At the HSE06 level, Ca_Al-Ge_Al in sapphire (Al2O3) (ground-state structure at each charge state q) (remark: not checked against measurements) shows a relaxation volume (charge 0) of 13.0 Å³, a slope of the formation energy with tensile biaxial strain in the (001) plane (charge 0) of -407 meV/% and a slope of the formation energy with tensile strain under uniaxial stress along [100] (charge 0) of -143 meV/%.